r2SCAN run on rhombohedral Y3Co2Al7 (R-3m) finished: magnetic moment = 0.20 μB per atom
r2SCAN run on tetragonal Ti2PdAu (P4/mmm) finished: magnetic moment = 0.00 μB per atom
r2SCAN+U run on monoclinic Ce2AlVO6 (P21/c) finished: magnetic moment = 0.40 μB per atom
r2SCAN+rVV10 run on monoclinic KGdMgS3 (P21/m) finished: magnetic moment = 0.00 μB per atom
r2SCAN run on monoclinic NaLi2BeF6 (C2/c) finished: magnetic moment = 0.10 μB per atom
r2SCAN run on Cr (Im-3m) finished: magnetic moment = 0.00 μB per atom
r2SCAN+rVV10 run on monoclinic InCrS3 (P21/m) finished: magnetic moment = 0.00 μB per atom
r2SCAN run on tetragonal Rb2Pd4U6S17 (P4/mnc) finished: magnetic moment = 0.41 μB per atom
r2SCAN run on V12AlGe3 (Pmmm) finished: magnetic moment = 0.00 μB per atom
r2SCAN+rVV10 run on cubic Cs2InAmI6 (Fm-3m) finished: magnetic moment = 0.00 μB per atom
r2SCAN+U run on monoclinic Li2BaNpF8 (C2) finished: magnetic moment = 0.25 μB per atom
r2SCAN run on tetragonal SrCu4TiO(PO4)4 (P4212) finished: magnetic moment = 0.00 μB per atom
r2SCAN run on NbNi3Pd2 (Cmmm) finished: magnetic moment = 0.00 μB per atom
r2SCAN run on hexagonal Y3Sc3NiTe2 (P-62m) finished: magnetic moment = 0.14 μB per atom
r2SCAN run on tetragonal Tl3ReClF6 (P4/mbm) finished: magnetic moment = 0.27 μB per atom
r2SCAN run on triclinic AgCd2(PO4)2 (P-1) finished: magnetic moment = 0.00 μB per atom